Calculated properties

DFT (r2SCAN) predicts that SnTe2 (space group Pa-3) has an atomic volume of 37 Å³ per atom.
r2SCAN+rVV10 gives ZrW2O8 (space group P-1) a ΔHf of -2.6 eV/atom.